Calculated properties

Crystal & Case & Theory & Remark & Mean distance from C to 3 Ga neighbours (for the defect's C, 64-site cell, one k-point) [Å] \\
\hline
zinc-blende GaAs & C_As–As_Ga center, charge -1, C3v symmetry & PBEsol at r2SCAN's lattice & the cell may be too small & 2.052 \\